Crystal, Space group, System, Functional, Remark, Result
hexagonal ZrMoN2, P-6m2, -, DFT (r2SCAN), -, N(E) within ~0.2 eV of EF 0.358 states/eV per atom; ⟨vF⟩ 4.642 10⁵ m/s
rhombohedral magnesium tin nitride, R3m, 3 GPa, DFT-PBEsol, -, cell volume per atom 13.7 Å³ per atom
HfSSe, -, isolated sheet, WC, doubtful, E_vac − E_CBM 5.18 eV
tetragonal BaPbHf2O6, P4/mmm, "(001) biaxial strain, ε = -0.8%", vdW-DF, -, conduction-band effective mass 0.67 m_e